Relaxed structures from a DFT study of a free-standing (110) film of 4 cation layers cut from polar orthorhombic (Pca21) Hf0.5Zr0.5O2; polar axis c, Hf and Zr in alternate planes, bare

They can include metastable forms, forms that only their symmetry keeps from distorting, and reference structures, such as a clean host or a free molecule. Many lattices were held, and may come from another functional. Learned potentials proposed many of the starting structures, and made any amorphous part.

A film (4 Hf, 16 O and 4 Zr atoms), relaxed in r2SCAN+rVV10:
24
Lattice="5.0607 0 0 0 7.2744 0 0 0 19.7" pbc="T T F"
O 4.675 1.624 7.03
O 4.657 5.323 7.024
O 1.991 1.637 7.09
O 1.985 5.311 7.071
Zr 0.728 3.489 7.395
Hf 0.724 7.099 7.42
Zr 3.316 1.645 8.565
Hf 3.301 5.303 8.566
O 4.384 3.493 8.8
O 4.413 7.091 8.861
O 1.941 3.502 8.987
O 1.965 7.087 8.988
O 2.932 1.683 10.712
O 2.956 5.266 10.712
O 0.485 1.678 10.839
O 0.513 5.276 10.899
Hf 1.596 3.466 11.134
Zr 1.582 7.123 11.134
Hf 4.173 1.67 12.279
Zr 4.17 5.279 12.305
O 2.913 3.458 12.629
O 2.907 7.131 12.609
O 0.241 3.446 12.676
O 0.222 7.145 12.669
